Computed values

| formula | space group | system | functional | remark | result |
|---|---|---|---|---|---|
| Te2Se | R3m | P substituting for Se, 1 in 16 | r2SCAN+rVV10 | doubtful: it includes the strain energy of another functional's geometry | substitution energy 1.36 eV |
| Mg$_3$SeS$_2$ | Pm, #6 | - | AM05 | doubtful: it includes the strain energy of another functional's geometry | energy of mixing from MgSe and MgS in the R3m structure 8.005 meV/atom |
| TiMo3 | P21/m | (010) surface, 8.8 Å film | DFT (LDA) | - | work function 4.37 eV |
| Fe2TlSe2 | I4/mmm | Zn substituting for Fe, 1 in 10 | MACE-MPA-0 (machine-learned potential) | - | substitution energy -0.21 eV |
| Y2Pt3ZnGa4 | C222 | - | MS-PBEl | - | density of states within about 0.4 eV of the Fermi level 0.488 states/eV per atom |
| Ti$_3$Ta$_4$C$_7$ | R3m, #160 | Ag substitutional on Ti (site 3 of 3), doped with 16.7% silver | DFT-r2SCAN | - | density of states within about 0.4 eV of the Fermi level 0.281 states/eV per atom |
| LiF2H | P63/mmc | neutral Li vacancy, 32-atom cell, from the pure elements | BLYP | doubtful: it includes the strain energy of another functional's geometry | formation energy 7.51 eV |
| GaIr$_2$Ti$_8$ | C2/m, #12 | - | DFT-PBEsol | - | bulk modulus 155 GPa |